Formula  Symmetry  System  Functional  Remark  Result
tetragonal AlIn7Ba2  No. 115  neutral In on the Al site (InAl), 40-site supercell  r2SCAN  -  mean density of states in a window of roughly ±0.4 eV centred on EF 0.266 states/eV per atom
orthorhombic AgYBaSe3  No. 63  (110) surface, 4.0 Å slab  HSE06  -  theoretical direct band gap 1.951 eV
monoclinic NiCoFe2  No. 8  neutral Fe on the Ni site (FeNi), 36-site supercell  optPBE-vdW  -  mean density of states in a window of roughly ±0.4 eV centred on EF 1.240 states/eV per atom; electron spin polarization in an energy window around EF -41.22 %; net spin magnetic moment per cell 67.11 Bohr magnetons; largest local spin magnetic moment μ_spin 2.673 Bohr magnetons
Sc8InS4  I4/m  neutral S vacancy, 26-atom cell, from the pure elements  r2SCAN  -  E_form 4.54 eV
tetragonal Nb2Ba3S7  No. 139  -  PBEsol  -  mean density of states in a window of roughly ±0.4 eV centred on EF 0.261 states/eV per atom
tetragonal Ag7MgBa2  No. 115  neutral Mg on the Ag site (MgAg) (site 4 of 5), 30-site supercell  PBEsol  -  mean density of states in a window of roughly ±0.4 eV centred on EF 0.437 states/eV per atom
tetragonal GaZn2Pd4Mg  No. 123  -  r2SCAN+rVV10  -  mean density of states in a window of roughly ±0.4 eV centred on EF 0.290 states/eV per atom
RuPd5GeSi2  Amm2  (110) surface, 5.2 Å film  r2SCAN+SOC  -  E_vac − EF 4.55 eV
orthorhombic PtCaSi  No. 62  (010) surface, 8.7 Å slab  HSE12  -  E_vac − EF 3.50 eV
TiPtO4  I41md  (100) surface, 9.7 Å film  vdW-DF2  doubtful: it includes the strain energy of another functional's geometry  specific surface energy 1.15 J/m^2
tetragonal PdLiH  No. 123  neutral interstitial O atom (O(i)), 48-atom cell, chemical potentials of the pure elements  HSE06  doubtful: it includes the strain energy of another functional's geometry  E_form -2.10 eV
monoclinic Hf3Ba2O8  No. 12  (110) surface, 5.7 Å slab  TM  doubtful: the result may have an error that comes from the set-up or the analysis  electron affinity χ 2.35 eV